According to PBEsol, GeHf2O8Si (space group I-4, tetragonal) has an electron effective mass of 1.20 m_e. At the PBEsol level, Zn_Pd in Au2PdSn3 (space group P-3m1, trigonal) (25% Zn) shows a density of states within about 0.4 eV of the Fermi level of 0.378 states/eV per atom. At the PBE+D3(BJ) level, Pt2S2Se4Ti (space group P3m1, trigonal) shows a formation energy of -0.66 eV/atom. According to PBE+D3(BJ), As substituting for Se in VSe2 (space group P-3m1) (under +1.5% of biaxial strain in the (0001) plane, 1 in 16) (remark: doubtful) has a net spin moment of the cell of 0.150 μB. At the PBEsol level, the (100) facet of AsCoMn (space group P4/nmm, tetragonal) (9.0 Å film) shows a magnetic moment of 1.06 μB/atom. At the LDA level, the (100) surface of LiMnPO4 (space group I-4) (7.2 Å film) shows a magnetic moment of 0.71 μB/atom. According to PET-OMat-S (machine-learned potential), Co4GeSi3 (space group Pm, monoclinic) has a bulk modulus of 175 GPa. According to LDA, GeSb2Se4 (space group R-3m, rhombohedral) has a theoretical band gap of 0.00 eV. According to PBE, TiTaSi4 (space group F222) has a density of states within about 0.4 eV of the Fermi level of 0.286 states/eV per atom. At the PBEsol level, C_N in WC-type NNb (under -0.5% of biaxial strain in the (0001) plane, 12.5% C) (remark: doubtful) shows a density of states within about 0.4 eV of the Fermi level of 0.253 states/eV per atom. According to PBEsol, the (11-20) surface of CuFe (space group R-3m) (7.4 Å film) has a mean distance to the nearest neighbour of 2.406 Å, a distance between the film's outermost nuclei of 6.084 Å and a shortest distance between two atoms of 2.356 Å. Experimentally, bulk BaO6Ta2 (orthorhombic) has a band gap of 4.1 eV. According to HSE06@PBE, the (100) facet of BaO6Ta2 (space group Pbam, orthorhombic) (12.2 Å film) has a theoretical band gap of 4.56 eV. According to r²SCAN, GaIn3PSb3 (space group Amm2, orthorhombic) has a lattice constant a of 4.444 Å, a lattice constant b of 8.908 Å and a lattice constant c of 12.57 Å. At the HSE06@PBE level, the (010) facet of O4SiSn (space group Cmmm, orthorhombic) (9.7 Å film) shows an electron affinity of 5.10 eV. At the PBEsol level, the (101) facet of O2Sm2Te (space group I4/mmm, tetragonal) (3.8 Å film) shows a surface energy of 0.75 J/m2. According to PBE, Hf3O8Sn (space group C2/m, monoclinic) has a volume of 12.7 Å³/atom.